At the MACE-MPA-0 (machine-learned potential) level, the lithium tantalum niobium oxide Li2TaNbO6 (P4/m, #83) shows a cell volume per atom of 11.7 Å³ per atom.

At the PBE level, the niobium phosphide NbP (I41md, #109) shows a cell volume per atom of 16.1 Å³ per atom.

At the SevenNet-0 (machine-learned potential) level, Mg2Ge2N3Cl3 (R3) shows a cell volume per atom of 15.5 Å³ per atom.

At the PBEsol level, the Co-Ag-Ru compound CoAgRu (I4mm, #107) shows a cell volume per atom of 13.4 Å³ per atom.